DFT results

DFT-LDA gives YNpSb2 (P4/mmm) (remark: doubtful: it includes the strain energy of another functional's geometry) a mixing enthalpy with respect to Fm-3m NpSb and Fm-3m YSb of 5.053 meV per atom.